Simulation summary

formula & system & functional & ¹¹B nuclear quadrupole coupling eQV_zz/h [MHz] & site spin magnetisation (Voronoi-cell integration) [electrons] \\
\hline
hexagonal BN & C–C complex (C_N–C_B), at the measured lattice, charge +1, spin 1/2, about C2v symmetry, nucleus: B with 3 N at 1.43 to 1.48 Å, 3.78 Å from the atom with the most spin, mean of 2 alike & r2SCAN on HSE06 geometries & 3.64 & -0.003 \\